- romarchite (SnO), In–N defect pair (In$_{\mathrm{Sn}}$–N$_{\mathrm{O}}$), charge 0, Cs symmetry, local vibrational mode: the highest of 2: HSE06 at r²SCAN's lattice (remark: its lab check passed, but had no case like this) harmonic wavenumber 577 cm-1
- α-Al$_{2}$O$_{3}$ (R-3c), N–vacancy defect pair (N$_{\mathrm{O}}$–V$_{\mathrm{Al}}$), charge -1, C1 symmetry, local vibrational mode: the only one, mainly a stretch of O-N: RPBE at r²SCAN's lattice (remark: its lab check passed, but had no case like this; may lie within the host's longitudinal optical band) harmonic wavenumber 895 cm-1
- bare Mo(110), loss peak (mostly the antisymmetric stretch of H bonded to Mo and Si) in the infrared difference spectrum (after less before, reacting groups only, field normal to the surface, 20 cm-1 line width) of the step Cl* + SiH3* → SiH3Cl (earlier: SiH3Cl dissociates at its bond to Cl), 1.1 nm² cell: r²SCAN+rVV10 (remark: such values missed their lab check in r2SCAN+rVV10; the product may have lower forms) harmonic wavenumber 1047 cm-1
- amorphous SiO$_{2}$ slab bearing 4.1 OH per square nanometer of surface, band of the symmetric C-H stretch of CH2 bonded to C and Si (one mode per cell) at the reacting site after the step O-H* + O-Si(nPr)Cl2* → (O)2Si(nPr)Cl* + HCl (earlier: Si(nPr)Cl3 binds at O-H and loses Cl as HCl), supercell cross-section 1.5 nm²: rev-vdW-DF2 (remark: such values missed their lab check in r2SCAN+rVV10; one small patch, and a learned potential made the glass; the product may have lower forms) harmonic wavenumber 2917 cm-1
- β-Si3N4(0001) with 6.0 OH and 6.0 NH per nm², band of the antisymmetric deformation of CH3 bonded to N (mixed with the umbrella of CH3 bonded to N; 12 modes per cell) at the reacting site after the step O-H* + Hf(NMe2)4 → O-Hf(NMe2)3* + HNMe2, 1.5 nm² cell: r²SCAN+rVV10 (remark: such values missed their lab check in r2SCAN+rVV10; the product may have lower forms) intensity-weighted mean harmonic frequency 1478 cm-1, harmonic freq. (deuterated, H → D) 1066 cm-1
- otherwise hydrogen-terminated Si(110) surface, band of the Si-Cl stretch of Cl bonded to Si (one mode per cell) at the reacting site after the step GeCl4(g) → GeCl3* + Cl* (at two bonded surface atoms (bare Si and bare Si)), supercell cross-section 1.3 nm²: PBEsol (remark: the product may have lower forms) harmonic wavenumber 513 cm-1
- 2H-WS$_{2}$, vacancy–H defect pair (V$_{\mathrm{S}}$–H$_{\mathrm{i}}$), 2H polytype, at the measured lattice, charge -1, C3v symmetry, local vibrational mode: the highest of 2: RPBE (remark: the ground state's spin is unsure) harmonic wavenumber 1158 cm-1
- 3C-GaP, N–vacancy defect pair (N$_{\mathrm{P}}$–V$_{\mathrm{Ga}}$), charge -3, C3v symmetry, local vibrational mode: the 2nd highest of 2, in a phonon gap: HSE06 at r²SCAN's lattice (remark: its lab check passed, but had no case like this) harmonic vibrational frequency (64-site supercell, single k-point) 305 cm-1
- diamond-cubic Ge (Fd-3m), Bi on Ge's site next to interstitial H, at the measured lattice, charge 0, C3v symmetry, local vibrational mode: the 2nd highest of 2, a bend or wag of H across its bond to Ge, 2-fold degenerate: HSE06 (remark: the cell may be too small) harmonic vibrational frequency (64-site supercell, single k-point) 844 cm-1
- H-covered In0.5Ga0.5P(001)-2×2, band of the P-H stretch of PH bonded to Ga, In and P (one mode per cell) at the reacting site before the step Zn(CH3)2(g) + H* → ZnCH3* + CH4(g) (at a surface P atom; with one H on each dimer), 1.3 nm² cell: rev-vdW-DF2 harmonic wavenumber 2306 cm-1
- hydroxylated m-HfO$_{2}$(-111) with 2.3 terminal and 2.3 bridging OH groups per nm², band of the rock of CH3 bonded to In (the lower in wavenumber of 2 such; 2 modes per cell) at the reacting site after the step O-H* + InMe3 → O-InMe2* + CH4, supercell cross-section 1.3 nm²: r²SCAN+rVV10 (remark: such values missed their lab check in r2SCAN+rVV10; noisy force constants; the product may have lower forms) intensity-weighted mean harmonic frequency 669 cm-1, harmonic freq. (deuterated, H → D) 511 cm-1
- zincblende GaAs, Be–O defect pair (Be$_{\mathrm{Ga}}$–O$_{\mathrm{As}}$), charge 0, C3v symmetry, local vibrational mode: the 2nd highest of 3, 2-fold degenerate: r²SCAN harmonic wavenumber 403 cm-1, harmonic vibrational frequency (64-site supercell, single k-point) 409 cm-1, ¹⁸O-labelled mode wavenumber in the harmonic approximation (label replacing the ¹⁶O of the defect) 382 cm-1
- amorphous InGaZnO$_{4}$ slab bearing 6.9 OH per square nanometer of surface, band of the umbrella of SiH3 bonded to O (mixed with the antisymmetric deformation of SiH3 bonded to O; one mode per cell) at the reacting site after the step O-H* + SiH3(NiPr2) → O-SiH3* + HNiPr2, supercell cross-section 1.2 nm²: PBEsol (remark: such values missed their lab check in r2SCAN+rVV10; one small patch, and a learned potential made the glass; the product may have lower forms) harmonic wavenumber 926 cm-1
- bare Ir(111), band of the C-H stretch of CH3 bonded to O (the 3rd highest in wavenumber of 3 such; one mode per cell) at the reacting site before the step OMe* + H* → MeOH (earlier: MeOH dissociates at a bond to H), 1.0 nm² cell: r²SCAN+rVV10 (remark: such values missed their lab check in r2SCAN+rVV10) harmonic wavenumber 2798 cm-1, Morse-corrected vibrational frequency 2646 cm-1, harmonic freq. (deuterated, H → D) 2013 cm-1
- hydroxylated (001)-oriented monoclinic ZrO$_{2}$ surface with 7.5 × 10¹⁴ bridging OH/cm², band of the bend of OH bonded to two Zr (the 2nd highest in wavenumber of 3 such; 4 modes per cell) at the reacting site before the step O-H* + HfCl4 → O-HfCl3* + HCl, supercell cross-section 1.1 nm²: r²SCAN+rVV10 (remark: such values missed their lab check in r2SCAN+rVV10) intensity-weighted mean harmonic frequency 692 cm-1, harmonic freq. (deuterated, H → D) 523 cm-1
- 2H-AlN, Si–Si defect pair (Si$_{\mathrm{Al}}$–Si$_{\mathrm{Al}}$), charge 0, C1 but nearly Cs symmetry, local vibrational mode: the highest of 2, mainly a stretch of N-Si: HSE06 at r²SCAN's lattice (remark: may lie within the host's longitudinal optical band) harmonic wavenumber 924 cm-1
- zincblende ZnSe, In–Li defect pair (In$_{\mathrm{Zn}}$–Li$_{\mathrm{Zn}}$), charge 0, Cs symmetry, local vibrational mode: the highest of 3: HSE06 at r²SCAN's lattice harmonic vibrational frequency (64-site supercell, single k-point) 437 cm-1
- pristine Ru(0001), band of the bend of CH bonded to two C and Ru (mixed with the bend of CH bonded to two C and two Ru; the 2nd highest in wavenumber of 6 such; one mode per cell) at the reacting site before the step C5H5* → C5H4* + H* (earlier: Cp is adsorbed alone), supercell cross-section 1.0 nm²: r²SCAN+rVV10 (remark: such values missed their lab check in r2SCAN+rVV10) harmonic wavenumber 1244 cm-1, harmonic freq. (deuterated, H → D) 971 cm-1
- 2H-WSe$_{2}$, N–N defect pair (N$_{\mathrm{Se}}$–N$_{\mathrm{Se}}$), 2H polytype, at the measured lattice, charge 0, Cs symmetry, local vibrational mode: the 2nd highest of 8, shared by the defect's N and N: r²SCAN harmonic wavenumber 599 cm-1, harmonic vibrational wavenumber after double ¹⁴N → ¹⁵N substitution of the defect's two N atoms 580 cm-1
- hydroxylated hexagonal La$_{2}$O$_{3}$(0001) surface with 10.0 OH/nm², gain peak (mostly the O-H stretch of OH bonded to Hf and La) in the infrared difference spectrum (after less before, reacting groups only, field normal to the surface, 20 cm-1 line width) of the step O-HfCl3* + H2O → O-HfCl2(OH)* + HCl (earlier: HfCl4 binds at O-H and loses Cl as HCl), supercell cross-section 1.2 nm²: r²SCAN+rVV10 (remark: such values missed their lab check in r2SCAN+rVV10; one of several forms of this termination; the product may have lower forms) harmonic wavenumber 3818 cm-1
- wurtzite GaN (P6$_{3}$mc), B–Sc defect pair (B$_{\mathrm{Ga}}$–Sc$_{\mathrm{Ga}}$), charge +1, Cs symmetry, local vibrational mode: the 2nd highest of 8: RPBE at r²SCAN's lattice harmonic wavenumber 956 cm-1
- cubic Y$_{2}$O$_{3}$ (Ia-3), Al–F defect pair (Al$_{\mathrm{Y}}$–F$_{\mathrm{O}}$), charge 0, C1 symmetry, local vibrational mode: the highest of 2, mainly a stretch of O-Al: PBEsol at r²SCAN's lattice (remark: its lab check passed, but had no case like this; may lie within the host's longitudinal optical band) harmonic wavenumber 621 cm-1
- pristine W(110), band of the C-H stretch of CH bonded to two C and two W (mixed with the C-H stretch of CH bonded to two C and W; one mode per cell) at the reacting site after the step aniline → NHPh* + H* (aniline dissociates at a bond to H), supercell cross-section 1.1 nm²: r²SCAN+rVV10 (remark: such values missed their lab check in r2SCAN+rVV10; the product may have lower forms) harmonic wavenumber 3043 cm-1, Morse-corrected vibrational frequency 2908 cm-1, harmonic freq. (deuterated, H → D) 2240 cm-1
- pristine Cu(110), band of the antisymmetric Cu-N stretch of N bonded to two C and two Cu (mixed with the skeletal bend at N bonded to two C and two Cu; one mode per cell) at the reacting site after the step SiMe3(NMe2) → SiMe3* + NMe2*, supercell cross-section 1.1 nm²: rev-vdW-DF2 (remark: such values missed their lab check in r2SCAN+rVV10; the product may have lower forms) harmonic wavenumber 378 cm-1